Relaxed structures from a DFT study of Cd on In's site next to N on P's site in InP (F-43m)

They can include metastable forms, forms that only their symmetry keeps from distorting, and reference structures, such as a clean host or a free molecule. Many lattices were held, and may come from another functional. Learned potentials proposed many of the starting structures, and made any amorphous part.

A supercell with the defect (1 Cd, 107 In, 1 N and 107 P atoms, charge -1), relaxed in r2SCAN:
216
Lattice="0 0 17.7201 0 17.7203 0 -17.7203 0 0" pbc="T T T"
In -14.826 2.895 0.032
In -8.854 2.946 0.004
In -11.823 5.897 0.007
In -5.904 5.903 0.004
In -0.005 5.887 0.005
In -14.775 8.867 0.004
In -8.847 8.873 0.007
In -2.942 8.864 0.007
In -11.817 11.816 0.003
In -5.865 11.855 0.009
In -8.856 14.778 0.006
In -11.833 17.716 0.004
In -2.778 14.943 0.204
Cd -0.208 17.513 0.205
P -16.32 1.401 1.449
P -4.349 1.408 1.48
P -10.341 1.473 1.474
P -13.312 4.409 1.466
P -7.353 4.4 1.484
P -1.475 4.406 1.475
P -16.248 7.38 1.474
P -10.334 7.386 1.478
P -4.424 7.382 1.477
P -13.321 10.367 1.484
P -7.359 10.361 1.472
P -1.476 10.353 1.476
P -10.338 13.296 1.477
P -4.377 13.344 1.474
P -16.313 13.372 1.48
P -13.315 16.246 1.474
P -7.368 16.244 1.476
N -1.534 16.186 1.535
In -0.204 14.942 2.778
In -2.778 17.516 2.777
In -14.797 0.034 2.935
In -17.687 2.924 2.936
In -11.825 2.95 2.948
In -5.85 2.898 2.938
In -14.771 5.896 2.948
In -8.846 5.89 2.944
In -2.938 5.892 2.938
In -11.83 8.875 2.944
In -5.902 8.862 2.948
In -0.007 8.864 2.942
In -8.859 11.819 2.948
In -14.822 11.87 2.937
In -11.828 14.783 2.937
In -8.857 17.714 2.942
In -2.96 11.826 2.96
In -5.895 14.76 2.96
P -1.48 1.408 4.348
P -16.313 16.241 4.348
P -13.291 1.471 4.431
P -7.371 1.467 4.417
P -16.249 4.43 4.432
P -10.335 4.425 4.424
P -4.417 4.416 4.417
P -13.295 7.386 4.424
P -7.379 7.379 4.425
P -1.477 7.382 4.424
P -10.341 10.342 4.425
P -4.431 10.337 4.431
P -16.254 10.35 4.417
P -13.305 13.304 4.416
P -7.383 13.289 4.431
P -1.474 13.344 4.377
P -10.338 16.243 4.424
P -4.377 16.247 4.376
In -17.718 0.003 5.879
In -8.85 2.944 5.894
In -2.938 2.898 5.85
In -14.766 2.954 5.9
In -11.814 5.907 5.898
In -5.894 5.893 5.894
In -0.004 5.903 5.904
In -14.777 8.871 5.893
In -8.862 8.859 5.898
In -2.949 8.862 5.901
In -11.827 11.827 5.893
In -5.909 11.812 5.908
In -0.01 11.855 5.865
In -14.822 14.783 5.85
In -8.859 14.772 5.901
In -2.96 14.761 5.894
In -11.817 17.717 5.904
In -5.866 17.711 5.865
P -16.247 1.473 7.373
P -10.333 1.473 7.379
P -4.418 1.467 7.37
P -13.289 4.431 7.383
P -7.378 4.425 7.378
P -1.484 4.4 7.353
P -16.248 7.388 7.379
P -10.337 7.383 7.381
P -4.425 7.379 7.379
P -13.295 10.342 7.378
P -7.386 10.334 7.386
P -1.473 10.361 7.359
P -16.254 13.303 7.37
P -10.341 13.295 7.378
P -4.431 13.289 7.383
P -13.32 16.236 7.353
P -7.359 16.248 7.359
P -1.476 16.244 7.367
In -5.894 2.944 8.85
In -2.944 5.89 8.846
In -0.008 8.873 8.847
In -14.777 11.827 8.849
In -11.83 14.777 8.845
In -8.847 17.713 8.847
In -11.814 2.947 8.859
In -0.005 2.946 8.854
In -14.773 5.906 8.859
In -8.857 5.903 8.856
In -11.817 8.864 8.856
In -5.899 8.859 8.861
In -8.862 11.822 8.861
In -2.949 11.819 8.859
In -5.902 14.772 8.859
In -0.007 14.778 8.856
In -14.775 17.716 8.853
In -2.942 17.713 8.856
P -13.295 1.472 10.337
P -7.379 1.472 10.333
P -1.475 1.472 10.34
P -16.248 4.425 10.337
P -10.336 4.428 10.336
P -4.423 4.424 10.335
P -13.292 7.384 10.336
P -7.38 7.383 10.337
P -1.479 7.386 10.334
P -16.248 10.341 10.332
P -10.337 10.339 10.337
P -4.425 10.341 10.341
P -13.295 13.296 10.334
P -7.379 13.295 10.341
P -1.477 13.296 10.338
P -16.248 16.246 10.34
P -10.334 16.242 10.334
P -4.424 16.243 10.338
In -14.781 2.939 11.828
In -8.859 2.947 11.814
In -2.948 2.949 11.825
In -11.818 5.902 11.818
In -5.898 5.906 11.814
In -0.007 5.897 11.823
In -14.773 8.861 11.814
In -8.856 8.864 11.817
In -2.944 8.875 11.83
In -11.814 11.822 11.813
In -5.894 11.827 11.827
In -0.004 11.816 11.816
In -14.771 14.772 11.824
In -8.846 14.776 11.83
In -2.938 14.783 11.828
In -11.823 17.713 11.823
In -5.904 17.717 11.817
In -0.005 17.716 11.833
P -16.25 1.469 13.311
P -10.337 1.472 13.295
P -4.431 1.47 13.291
P -13.295 4.426 13.294
P -7.382 4.43 13.29
P -1.465 4.408 13.312
P -16.248 7.383 13.295
P -10.336 7.384 13.292
P -4.423 7.385 13.295
P -13.289 10.337 13.289
P -7.378 10.342 13.295
P -1.484 10.367 13.32
P -16.249 13.288 13.29
P -10.335 13.296 13.295
P -4.417 13.303 13.305
P -7.353 16.236 13.32
P -1.474 16.245 13.314
P -13.311 16.255 13.311
In -2.935 0.033 14.797
In -11.828 2.939 14.781
In -0.031 2.895 14.825
In -5.899 2.953 14.767
In -14.781 5.892 14.781
In -8.859 5.906 14.773
In -2.948 5.895 14.771
In -11.814 8.861 14.773
In -5.894 8.87 14.776
In -0.004 8.867 14.774
In -14.766 11.82 14.765
In -8.85 11.826 14.776
In -2.938 11.87 14.822
In -17.686 14.784 14.796
In -11.824 14.772 14.77
In -5.85 14.782 14.822
In -14.825 17.688 14.825
In -8.854 17.716 14.774
P -7.374 1.473 16.247
P -10.337 4.425 16.248
P -4.431 4.429 16.249
P -13.295 7.383 16.248
P -7.379 7.388 16.248
P -1.474 7.38 16.248
P -16.247 10.347 16.246
P -10.333 10.341 16.247
P -13.291 13.289 16.249
P -10.341 16.246 16.247
P -1.449 1.402 16.318
P -13.311 1.47 16.25
P -16.25 4.409 16.251
P -4.417 10.35 16.253
P -7.371 13.303 16.253
P -1.48 13.372 16.312
P -4.348 16.24 16.312
P -16.319 16.271 16.318
In -5.879 0.002 17.717
In -2.935 2.923 17.687
In -17.718 11.842 17.717
In -14.797 14.785 17.686
